Compound, Space group, System, measured, Method, Result
AlB2-type ScB2, P6/mmm, "(10-11) surface, 17.1 Å film", "bulk ScB2 (P6/mmm): band gap 0 eV (a metal, no gap)", HSE06 hybrid DFT, calculated bandgap energy 0.00 eV
AgAu₂InMg₂Y₃, No. 38, "(110)-oriented surface, film 5.8 angstroms in thickness", -, r2SCAN+D3(BJ)-ATM+SOC, WF 3.29 eV